DFT results

HfZr₂Se₃Te₃ [No. 156] was studied in rev-vdW-DF2, where its density of states within about 0.2 eV of the Fermi level equals 0.248 states/eV per atom.
HfZrN2 [I41/amd] was studied in r2SCAN+rVV10, where its density of states within about 0.2 eV of the Fermi level equals 0.293 states/eV per atom.
Ta₂NbWRu₂ [No. 65] was studied in HSE, where its density of states within about 0.2 eV of the Fermi level equals 0.364 states/eV per atom.
Within vdW-DF-C09, BaAgGa₃ [No. 107] is found to have a density of states within about 0.2 eV of the Fermi level of 0.408 states/eV per atom.
Within GGA-PBEsol, Nb5Cr [Cmmm] (at 15 GPa) is found to have a density of states within about 0.2 eV of the Fermi level of 1.177 states/eV per atom.
RhCu₂In [No. 119] (with the lattice vectors of RhZn₂In) was studied in HSE, where its density of states within about 0.2 eV of the Fermi level equals 0.327 states/eV per atom and its mean Fermi velocity equals 8.257 10⁵ m/s.
Within r²SCAN, Ta4Cr3 [P6/mmm] (+3.6% uniaxial strain along [0001]) is found to have a density of states within about 0.2 eV of the Fermi level of 0.760 states/eV per atom, an energy relative to the unstrained cell of 19.48 meV/atom and a uniaxial stress, positive in tension of 10.92 GPa.
Within LDA, ordered Sn₀.₅Ge₀.₂₅Si₀.₂₅ [No. 25] (0.5 GPa) is found to have a density of states within about 0.2 eV of the Fermi level of 0.059 states/eV per atom.